Computed values

Within DFT-PBEsol, the band of the Si-O stretch of OH bonded to Si (mixed with the bend of OH bonded to Si; motion of the slab's own bonds; the higher in wavenumber of 2 such; one mode per cell) at the reacting site after the step O-H* + SiH3(NiPr2) → O-SiH3* + HNiPr2 on amorphous SiO2 with 4.1 OH per nm² (1.5 nm² cell) (remark: not checked against measurements; one small patch, and a learned potential made the glass; the product may have lower forms; rough, from few k-points) is found to have an IR intensity per cell summed over both in-plane directions of 49 km/mol. The reaction BuCHCH2 → C6H11* + H* (by C-H scission; BuCHCH2 = 1-hexene) on bare Mo(110) surface (simulation cell cross-section 1.12 nm²) was studied in RPBE//r2SCAN+rVV10 (remark: r2SCAN+rVV10 missed its lab check on barriers), where its E<sub>TS</sub> − E<sub>IS</sub>, with the adsorbed state as initial state (IS) equals 0.59 eV and its transition-state energy relative to the separated reactants equals 0.05 eV. Within ωB97M-V without VV10//ωB97X-D3(BJ), gaseous Nb(NtBu) (name: (tert-butylimido)niobium) is found to have a μ of 2.29 D. Si(nPr)(OMe)3 adsorbed on bare Cu(111) (coverage 0.67 per nm², intact) was studied in r2SCAN+rVV10, where its shortest O-Cu bond length between adsorbate and surface equals 2.24 Å, its largest Δr(Si–O) upon adsorption equals 0.027 Å and its largest Δr(C–O) upon adsorption equals 0.024 Å. Within DD-RSH-CAM, a Cl interstitial in normal spinel magnesium aluminate (remark: a lower state may be missing; not converged with the cell's size; the guest may have taken a host atom's site; this method missed its lab check on levels) is found to have an emission linewidth at 300 K for hole capture by the -1 charge state of 0.95 eV. an epitaxial Fe film lattice-matched in plane to bare Ti-terminated TiN(111) was studied in DFT-PBEsol (remark: the same calculation in r2SCAN+rVV10 missed its lab check on wetting; the slab's magnetism may be an artefact; a layer relaxed to another structure in this method), where its incremental formation energy per atom of layer 1 vs. unstrained bulk metal (negative values indicate wetting) equals 0.61 eV, its incremental formation energy per atom of layer 2 vs. unstrained bulk metal equals 0.31 eV, its formation energy of the first monolayer per unit area, from the bulk metal and the bare substrate equals 1.27 J m-2 and its cohesive energy per atom of the first monolayer on the substrate, including film–substrate bonding, vs. free atoms (positive = bound) equals 5.04 eV. A neutral Al atom on Ga's site in clean GaN(10-10) (1.32 nm² cell) was studied in rev-vdW-DF2//r2SCAN+rVV10 (remark: r2SCAN+rVV10 missed its lab check), where its segregation energy from the sixth atomic layer to the top atomic layer, negative if favourable equals 0.38 eV, its E(layer 2) − E(layer 6) equals -0.08 eV, its energy change on moving the atom from the sixth layer to the third layer equals 0.05 eV and its E<sub>seg</sub>, 6th → 4th layer (negative if favorable) equals 0.01 eV. Within ωB97M-V//ωB97X-D3(BJ), the gas-phase dissociative electron attachment e⁻ + Co(CO)2(NO)(N2) → Co(CO)2(N2)⁻ + NO (remark: not checked against measurements; the double hybrid and the other functionals disagree; spin-contaminated) is found to have a thermochemical onset at 0 K of 0.61 eV. Within PBEsol on rescaled r2SCAN geometries, a free-standing 0.45 nm thick (100) film of RuAl [Pm-3m] (3 atomic layers, both faces Al-terminated) is found to have a DOS at E<sub>F</sub> of 0.731 states/(eV atom). Within scalar-relativistic CCSD(T), a single gas-phase pair of neutral Al and W atoms (lowest state found, E(AB) − E(A) − E(B)) (remark: not checked against measurements; lacks spin-orbit coupling, which matters here) is found to have a V(r = 0.9 Å) of 179.6 eV, a V(r = 1 Å) of 116.1 eV, a V(r = 1.1 Å) of 74.96 eV, a V(r = 1.2 Å) of 48.30 eV, a V(r = 1.3 Å) of 31.43 eV and a V(r = 1.4 Å) of 20.66 eV. Interstitial C in NiAl [Pm-3m] (most stable site, C taken from CH4 with release of H2) was studied in r2SCAN+rVV10 on rescaled r2SCAN geometries (remark: not checked against measurements), where its energy of solution ΔE<sub>sol</sub> (ZPE not included) equals 4.37 eV and its solution energy with zero-point vibrational energy (ZPVE) evaluated at the r2SCAN level equals 3.82 eV. the gas-phase dissociative ionization e⁻ + SiCl3I → SiCl2I⁺ + Cl + 2 e⁻ was studied in PBE0-D3(BJ)//ωB97X-D3(BJ) (remark: not checked against measurements), where its thermochemical onset at 0 K equals 12.11 eV. an isolated pair of neutral He and As atoms (lowest electronic state found, relative to the separate atoms) was studied in scalar-relativistic PBE0 (remark: not checked against measurements), where its V(r = 0.7 Å) equals 56.80 eV, its V(r = 0.8 Å) equals 34.40 eV, its V(r = 0.9 Å) equals 21.22 eV, its V(r = 1 Å) equals 13.43 eV, its V(r = 1.1 Å) equals 8.809 eV and its V(r = 1.2 Å) equals 6.044 eV. Within rev-vdW-DF2, an isolated Pt atom on H–Si(111) with one H bonded to every outermost Si atom (remark: the same calculation in r2SCAN+rVV10 missed its lab check on barriers; it lies within the top layers, so is no ordinary adatom) is found to have a hopping barrier along the easiest diffusion direction of 0.642 eV. the reaction Ni(iPr-amd)* → Ni* + iPr-amd* on Ni/Si-terminated NiSi(111) (iPr-amd: N,N'-diisopropylacetamidinate) was studied in RPBE//rev-vdW-DF2 (remark: DFT didn't follow the whole path), where its activation barrier relative to the adsorbed reactant equals 1.37 eV. Within B2GP-PLYP-D3(BJ)//ωB97X-D3(BJ), the Cl-loss channel forming MoCl<sub>2</sub>⁻ in DEA to gaseous MoCl<sub>3</sub> (remark: not checked against measurements) is found to have a thermochemical onset at 0 K of 1.63 eV. Within B2GP-PLYP-D3(BJ)//ωB97X-D3(BJ), gaseous Ni(acac)2 (name: bis(acetylacetonato)nickel) (remark: not checked against measurements) is found to have an anion vertical electron detachment energy (VEDE) of 1.84 eV. CoF<sub>2</sub> on Co(0001) was studied in detailed balance with unit sticking on RPBE//rev-vdW-DF2 (remark: the same calculation in rev-vdW-DF2 missed its lab check on binding energies), where its lg(k<sub>des</sub>/s⁻¹) at T = 200 °C equals -0.6, its lg(k<sub>des</sub>/s⁻¹) at T = 300 °C equals 2.4 and its lg(k<sub>des</sub>/s⁻¹) at T = 400 °C equals 4.5. An In atom (bonded to 5 O; 3.25 Å from the defect) at interstitial H (charge +1; as a hydroxyl; nearest metals Zn at 2.3 Å, Ga at 2.4 Å, Zn at 2.9 Å, Zn at 3.0 Å and In at 3.0 Å) in a-In–Ga–Zn–O with cation ratio In:Ga:Zn = 2:1:1 was studied in DFT-r2SCAN (remark: such values missed their lab check, which had only other elements; a learned potential made the glass; the structure isn't a minimum in HSE06), where its ¹¹⁵In C_Q equals -368 MHz and its asymmetry parameter η of the electric field gradient tensor equals 0.62. Te on Ga's site in free-standing monolayer GaTe was studied in DFT-HSE06 (remark: such sites, shapes and spins missed their lab check), where its total spin magnetization for charge state +1 equals 0.0 μ_B, its total spin magnetization for charge state 0 equals 1 μ_B, its total spin magnetization for charge state -1 equals 0.0 μ_B and its total spin magnetization for charge state -2 equals 1 μ_B. Within DD-RSH-CAM, Cr on Ti's site in cubic SrTiO3 [Pm-3m] (remark: this method missed its lab check on levels) is found to have a zero-phonon line for electron capture in charge state 0 of 3.27 eV, a d<sub>FC</sub> (electron capture, initial charge state 0) of 1.13 eV, an average phonon energy ⟨ħω⟩ for electron trapping at a defect of charge 0 of 92 meV, a lower bound to the Huang-Rhys S factor for electron capture at a centre in charge state 0 of 12.2, a classical energy barrier to non-radiative electron capture by the defect in charge state 0 of 1.02 eV and an emission maximum assuming radiative electron capture by a center of charge 0 of 2.14 eV. the reaction Mo(NH2)F2* → Mo(NH2)F* + F* on Mo/N-terminated β-Mo2N(001) was studied in harmonic transition-state theory on rev-vdW-DF2 (remark: this method missed its lab check on barriers), where its log10(k<sub>f</sub>/s⁻¹) at 200 °C equals 7.4, its log10(k<sub>f</sub>/s⁻¹) at 300 °C equals 8.3, its log10(k<sub>f</sub>/s⁻¹) at 400 °C equals 9.0 and its lg(k<sub>rev</sub>/s⁻¹) at 300 °C, site-normalised, unit coverages equals 8.6. the gas-phase reaction Cu(Me-amd) → CuH + CH3NC(CH3)NCH2 (Me-amd: N,N'-dimethylacetamidinate) was studied in r2SCAN+rVV10//PBE0-D3(BJ) (remark: the same calculation in ωB97M-V missed its lab check on main-group barriers; the saddle lies below the separated products), where its activation enthalpy ΔH‡ at 298 K, one step equals 16.1 kJ mol⁻¹. Vacancy-assisted Co migration in hexagonal tantalum disilicide [P6<sub>2</sub>22] (substitutional on the Ta site, paired with a Ta vacancy, chemical potentials limited by the elemental phases or spontaneous vacancy formation, competing compounds neglected) was studied in DFT-r2SCAN (remark: this method missed its lab check; an upper bound; a lower path may be missing; diffusion in real samples may be far faster), where its Q with thermal equilibrium vacancies (Ta-rich limit) equals 8.59 eV and its Q with thermal equilibrium vacancies (Si-rich limit) equals 7.21 eV. Within BEEF-vdW on rev-vdW-DF2 geometries, an ordered monolayer of the phosphonic acid C12H11O3P (R-PO(OH)2 → RPO3H* + H*, R = biphenyl-4-yl, H* on a surface anion) on adsorbate-free monoclinic HfO<sub>2</sub>(001) surface (remark: not checked against measurements; a small difference, which magnifies errors; at one density or more, includes a rearrangement of the surface; at one density or more, protons moved, so the layer isn't quite the equation's product) is found to have a ΔE per added molecule (2.53 → 3.79 molecules/nm², ΔE < 0 favorable) of -2.5 eV. Bi on In's site in bixbyite In2O3 [Ia-3] (in its lowest form at each charge) was studied in DFT-HSE06 (remark: not checked against measurements), where its relaxation volume of the defect with charge +2, electron chemical potential at the VBM equals 4.2 Å^3, its relaxation volume in charge state +2 with the Fermi level at the conduction band minimum equals 16.1 Å^3, its dE_f/dε_∥ ((001) biaxial strain, tension positive, charge state +2, E<sub>F</sub> = E<sub>VBM</sub>) equals -46 meV/%, its strain derivative of the defect formation energy for uniaxial stress along [110] (tensile strain positive), charge state +2, E<sub>F</sub> at the VBM, minimum over defect orientations equals -32 meV/% and its upper limit over orientations of the formation energy vs. tensile strain slope, uniaxial stress along [110], charge +2, Fermi energy at the valence band edge equals 1 meV/%. Within binary-encounter-Bethe (BEB) theory on Hartree-Fock orbitals with an ωB97M-V threshold, gaseous PHEt (name: ethylhydridophosphorus) (remark: not checked against measurements) is found to have a total electron impact ionisation cross-section at 10 eV of 0.199 Å², a total electron impact ionisation cross-section at 12 eV of 0.709 Å², a total electron impact ionisation cross-section at 15 eV of 1.80 Å², a total electron impact ionisation cross-section at 20 eV of 3.97 Å², a total electron impact ionisation cross-section at 30 eV of 7.06 Å² and a total electron impact ionisation cross-section at 50 eV of 9.34 Å². A vanadium-for-Ge substitution in alpha-germanium telluride [R3m] (under the most favourable growth conditions for the dopant, Δμ_V = -1.49 eV and Δμ_Ge = 0 eV relative to the elemental phases) was studied in r2SCAN+rVV10 with HSE06 band edges (remark: the defect may not keep this charge in a larger cell; not checked against measurements), where its formation energy (charge +2, Fermi level at VBM) equals 1.50 eV, its formation energy (charge +1, Fermi level at VBM) equals 1.03 eV and its formation energy (charge -3, Fermi level at VBM) equals 3.49 eV. gaseous CoH (name: cobalt monohydride) was studied in binary-encounter-Bethe (BEB) theory on Hartree-Fock orbitals with an ωB97M-V threshold (remark: not checked against measurements; Hartree-Fock's electronic state may differ from DFT's), where its total electron impact ionisation cross-section at 70 eV equals 4.06 Å², its total electron impact ionisation cross-section at 100 eV equals 3.87 Å², its total electron impact ionisation cross-section at 200 eV equals 3.16 Å², its total electron impact ionisation cross-section at 500 eV equals 2.03 Å² and its total electron impact ionisation cross-section at 1000 eV equals 1.30 Å². Al-Mo divacancy in Al8Mo3 [C2/m] (cell with β = 101°) was studied in DFT-PBEsol (remark: the same calculation in r2SCAN missed its lab check on diffusion in compounds; a lower path may exist; the path runs obliquely to this direction), where its migration barrier along the a axis equals 3.77 eV, its sum of defect formation energy and migration barrier along a, stoichiometric crystal at 300 °C equals 6.74 eV and its migration energy along a, referenced to the lowest-energy metastable state on the migration path equals 3.35 eV. Within r2SCAN+rVV10 + SOC, free-standing 1T-HfS<sub>2</sub> monolayer with Fe at the Hf site (remark: such values missed their lab check) is found to have a transition level ε(+/2+) measured from the VBM of -0.99 eV, a transition level ε(+/2+) measured down from the CBM of 2.55 eV, a vacuum-aligned ε(+2/+1) of -7.63 eV, a transition level ε(0/+) measured from the VBM of -0.06 eV, a transition level ε(0/+) measured down from the CBM of 1.62 eV and a vacuum-aligned ε(+1/0) of -6.70 eV. The reaction [C5H7O2]* + Mo(C6H6)2 → [C5H7O2]Mo(C6H6)* + C6H6 at a full inhibitor layer of acetylacetone (enol) (bound by Hacac + OH* → C5H7O2* + H2O; 3.6 per nm²) on amorphous Al<sub>2</sub>O<sub>3</sub> surface with an OH density of 7.2 nm⁻² (simulation cell cross-section 1.11 nm²) was studied in rev-vdW-DF2//r2SCAN+rVV10 (remark: not checked against measurements; a structure isn't fully relaxed; one patch of a glass that a learned potential made; the slab has a lower form), where its overall energy change of reaction from isolated reactants to isolated products equals 1.33 eV.